Crystal	System	Method	Remark	Result
gas-phase dissociation SnCl3(O2CH)⁺ (rearranged) → SnCl3⁺ + O2CH	-	ωB97M-V//ωB97X-D3(BJ)	not checked against measurements	energy of dissociation at 0 K 1.80 eV
amorphous In-Ga-Zn-O (In:Ga:Zn = 3:1:2)	O atom (bonded to 2 In and 1 Zn at 1.92 to 2.13 Å), defect-free, quenched sample 2	LAK on r2SCAN geometries	such values missed their lab check; a learned potential made the glass; the sign means little, as η is near 1	C_Q(¹⁷O) 4.96 MHz
hydrogen interstitial defect in amorphous In-Ga-Zn oxide of metal composition In:Ga:Zn = 2:2:1	168-atom sample no. 8	HSE06 hybrid DFT	a learned potential made the glass; not checked against measurements; the RPA puts such levels lower in energy	level depth E$_C$ − ε(+1/-1) with each charge at its own most stable site (charge -1 limited to the hydride form) -0.78 eV; energy of the conduction band minimum relative to the (+1/-1) transition level, between each charge state's most favourable site -0.60 eV
reaction intermediate of MoO$_2$Cl$_2$ + BH$_3$ → MoH(O)$_2$Cl + BH$_2$Cl (ligand exchange, gas phase)	singlet, whose only reacting bonds are the old Mo-Cl and the new Mo-H, off the path	ωB97M-V//ωB97X-D3(BJ)	not checked against measurements	298 K enthalpy referenced to the isolated reactants -78.2 kJ/mol